Calculated properties

formula, space group, system, theory, remark, surface formation energy [J/m²]
(100)-oriented Mg8Pd2Sn3 surface, #65, 4.3 Å film, r2SCAN+rVV10, doubtful: it includes the strain energy of another functional's geometry, 0.67